Simulation summary

CaRh₂Al₂ (100) surface (space group P4/mbm), thickness t = 11.1 Å; r2SCAN meta-GGA; surface energy σ: 1.86 J m⁻²
Ag₂HfCl₆, two-dimensional crystal; HSE06 hybrid DFT; calculated largest energy gap near the Fermi level: 4.101 eV; calculated energy gap between occupied and unoccupied states: 4.101 eV
UTi₂O₆ (space group C2/m); r2SCAN meta-GGA; maximum site-projected spin moment: 1.655 μB
YNi₂GeP (space group I4mm), neutral v_{Ge} defect, 25-atom host supercell; HSE06 hybrid DFT; average DOS within approximately ±0.4 eV of the Fermi level: 0.391 states/eV per atom
La₇Bi₂SbN₂ (space group I4/mmm), neutral v_{La} defect (site 3 of 3), 24-atom cell, chemical potentials of the pure elements; GGA-PBEsol; formation energy: 1.73 eV
Nb₃Mo₃CN₅ (space group P3m1), neutral C_{N} defect (site 5 of 5), 48-atom cell, chemical potentials of the pure elements; GGA-PBEsol; formation energy: 0.87 eV
K₅CuSb₂ (space group R-3m); GGA-PBEsol; calculated electronic band gap: 0.85 eV
La₃Pt₄Ge₂Si₂ (space group Immm), neutral Laᵢ defect, 33-atom host supercell; SOGGA11; average DOS within approximately ±0.4 eV of the Fermi level: 0.600 states/eV per atom
Zr4FeAg, (110) film, about 9 Å thick; GGA-PBEsol; a-axis lattice constant: 5.469 Å; unit cell dimension b: 9.203 Å; average nearest-neighbor distance: 2.624 Å; geometric thickness (center to center of the outermost atoms): 8.323 Å
V₃C₂ (010) surface (space group Cmcm), thickness t = 4.6 Å; HSE06 hybrid DFT; work function Φ: 4.77 eV
La₆Ag₂Zn (10-10) surface (space group P-3m1), thickness t = 14.1 Å; GGA-PBEsol; work function Φ: 2.90 eV
YCu2Ga2 (space group P4/nmm), neutral Ga vacancy (5-fold site), 30-atom cell; r2SCAN meta-GGA; avg. 1NN radial relaxation around the defect (+ outward, − inward): -0.564 Å; maximum displacement of a host atom from its unrelaxed position: 1.918 Å